Formula, Space group, measured, Theory, Result
In1 Li2 Ru1, "F-43m, cubic", -, SevenNet-l3i5 (machine-learned potential), formation energy from the elements -0.04 eV/atom
antifluorite Mg2Sn, -, Debye temperature 240 K, PBEsol, Poisson's ratio νH in the Hill approximation 0.231; longitudinal sound speed in the polycrystalline material 4.784 km/s; polycrystalline transverse sound velocity 2.829 km/s; Debye temperature from elastic constants 316.8 K